Simulation summary

| Compound | Symmetry | Functional | Electron effective mass along a direction 4° from [001] [m_0] | Electron effective mass perpendicular to that direction [m_0] |
|---|---|---|---|---|
| monoclinic Zr2Ir2BiAs | Pm | r2SCAN | 0.12 | 0.11 |